Simulation summary

| compound | space group | case | functional | remark | result |
|---|---|---|---|---|---|
| monoclinic WAs2 | C2/m, no. 12 | -1.2% isotropic strain within the (010) plane | DFT-r2SCAN | - | distance from arsenic to the furthest atom in its first coordination sphere 2.953 Å; strain perpendicular to the (010) plane 1.015 % |
| cubic AlCu2Ta | Fm-3m, no. 225 | - | optB88-vdW | - | computed band gap 0.00 eV |
| cubic VNa3O4 | P-43m, no. 215 | - | vdW-DF | - | VRH shear modulus G 18.84 GPa; Hill Young's modulus E_H 49.71 GPa; elastic stiffness coefficient c11 68.36 GPa; elastic stiffness coefficient c12 34.67 GPa; elastic stiffness coefficient c44 20.30 GPa |
| Y4Hg3Zn | P4/mmm | at 8 GPa | DFT-HSE06 | without LO-TO splitting | ω_max(Γ) 182 cm⁻¹ |
| tetragonal CdKCl2Br | P4/mmm, no. 123 | - | DFT-HSE06 | - | mean atomic volume 30.0 Å3/atom |
| PrCu2B2 | Fmmm | - | SCAN+rVV10 | - | computed band gap 0.00 eV |
| MnCoS2 | P-4m2 | - | rev-vdW-DF2 | - | electronic density of states near the Fermi level (within about 0.2 eV) 0.690 states/eV per atom; mean Fermi velocity ⟨v_F⟩ 2.142 10⁵ m/s |
| orthorhombic NiFeMn2 | Pmm2, no. 25 | - | DFT-r2SCAN | - | unit-cell parameter a 2.452 Å; unit-cell parameter b 3.892 Å; c-axis lattice parameter 4.283 Å; density 9.116 g/cm³; average nearest-neighbor distance ⟨d_NN⟩ 2.400 Å; minimum first-shell coordination distance d_min of Ni 2.405 Å |